First-principles data

## Ba2Cu (I4/mmm)
WC results
density of states within about 0.2 eV of the Fermi level: 0.938 states/eV per atom
mean Fermi velocity: 3.785 10⁵ m/s

## Hf2GeN (P63/mmc)
optB88-vdW results
density of states within about 0.2 eV of the Fermi level: 0.365 states/eV per atom

## Ag2SnSb (R3m)
r2SCAN+SOC results
density of states within about 0.2 eV of the Fermi level: 0.386 states/eV per atom
mean Fermi velocity: 8.351 10⁵ m/s

## Ag5Sn (C2)
LDA results
density of states within about 0.2 eV of the Fermi level: 0.283 states/eV per atom

## FeB-type TiSi
v2-sregTM results
density of states within about 0.2 eV of the Fermi level: 0.293 states/eV per atom

## ZrTi2Mo (P4/mmm)
vdW-DF3-opt1 results
density of states within about 0.2 eV of the Fermi level: 1.597 states/eV per atom
mean Fermi velocity: 2.971 10⁵ m/s

## Au2AgZn (P4/mmm), at 6 GPa
r2SCAN results
density of states within about 0.2 eV of the Fermi level: 0.251 states/eV per atom
mean Fermi velocity: 11.22 10⁵ m/s

## 1T-PdTe2, -1% uniaxial strain along [11-20]
r2SCAN results
density of states within about 0.2 eV of the Fermi level: 0.460 states/eV per atom
mean Fermi velocity: 6.527 10⁵ m/s
energy relative to the unstrained cell: 0.582 meV/atom
uniaxial stress, positive in tension: -0.819 GPa

## YZrIn (I4mm)
PBEsol results
density of states within about 0.2 eV of the Fermi level: 0.815 states/eV per atom
mean Fermi velocity: 3.389 10⁵ m/s
shear modulus (Hill average): 35.47 GPa
Young's modulus (Hill average): 91.99 GPa
elastic constant C11: 118.7 GPa
elastic constant C12: 31.70 GPa

## Zr2CN (Pmmn), on the lattice of Nb2CN
MS0 results
density of states within about 0.2 eV of the Fermi level: 0.178 states/eV per atom

## Ta2Nb3Ge (R-3m)
HSE06 results
density of states within about 0.2 eV of the Fermi level: 0.728 states/eV per atom

## V2Al (Cmcm)
LDA results
density of states within about 0.2 eV of the Fermi level: 0.918 states/eV per atom